DFT results

| formula | case | functional | remark | result |
|---|---|---|---|---|
| amorphous In-Ga-Zn oxide (In:Ga:Zn = 1:4:1) | Ga atom (bonded to 4 O; 3.55 Å from the defect) at an O vacancy (charge +2; the missing O was bonded to 1 In and 2 Ga; nearest metals Ga at 1.7 Å, Ga at 2.1 Å, In at 2.8 Å, Zn at 3.0 Å and Ga at 3.4 Å) | HSE06 on r²SCAN geometries | such values missed their lab check; a learned potential made the glass | C_Q (e²qQ/h) of ⁷¹Ga 35.5 MHz |
| amorphous In-Ga-Zn-O (In:Ga:Zn = 2:1:2) | Zn atom (neighbours O at 1.93, 1.94 and 2.12 Å; nearest metal In at 2.98 Å; 1.89 Å from the defect) at an O vacancy (charge +1; the missing O was bonded to 2 In, 1 Ga and 1 Zn; nearest metals Ga at 1.8 Å, Zn at 1.9 Å, In at 2.7 Å, In at 2.8 Å and Zn at 3.3 Å) | DFT (r2SCAN) | not checked against measurements; a learned potential made the glass; the isotropic part lacks core polarization; this form is never the stable one in HSE06 | ⁶⁷Zn isotropic hf coupling 223 MHz; smallest-magnitude principal value of the ⁶⁷Zn hyperfine tensor 214 MHz; principal ⁶⁷Zn hyperfine coupling constant of intermediate magnitude 215 MHz; ⁶⁷Zn hyperfine tensor eigenvalue of greatest magnitude 238 MHz |